Formula, Symmetry, Theory, Mean hole mass [mₑ]
cadmium metagermanate ilmenite, -, "r²SCAN, averaged at 300 K, over all directions", 3.17
CdZrAs2O8, C2/m, "r²SCAN+rVV10, averaged at 300 K", 3.10
tristrontium aluminate (Sr3Al2O6), R-3m, "r²SCAN+rVV10, averaged at 300 K", 2.07
ordered Mg0.25Zn0.75Se, P-43m, "r²SCAN, averaged at 300 K, over all directions", 0.80
Ca2Ni3O8, C2/m, "r²SCAN, averaged at 300 K, over all directions", 6.84
bismuth thiophosphate (BiPS4), Ibca, "r²SCAN+rVV10, without spin-orbit coupling, averaged at 300 K, over all directions", 2.32
Ca2DyRuO6, C2/m, "r²SCAN+rVV10, without spin-orbit coupling, averaged at 300 K, over all directions", 4.28
Cr2InKO8, R-3, "r²SCAN+rVV10, averaged at 300 K", 6.79
Bi4Au3Nd3, I-43d, "r²SCAN+rVV10, without spin-orbit coupling, averaged at 300 K, over all directions", 1.19
CuNdSrS3, Pnma, "r²SCAN, averaged at 300 K, over all directions", 1.51
NaTbSe2, R-3m, "r²SCAN, averaged at 300 K, over all directions", 0.77
Sc3IrO6, R-3, "r²SCAN, averaged at 300 K, over all directions", 3.78